Within PET-OMat-S (machine-learned potential), rhombohedral C1 Hf1 N3 Zr3 (R3m) is found to have a Voigt–Reuss–Hill shear modulus of 142.0 GPa, a Young's modulus (Voigt–Reuss–Hill average) of 353.9 GPa, a C11 of 419.3 GPa, a C12 of 133.2 GPa, a C13 of 149.1 GPa and a C33 of 387.6 GPa.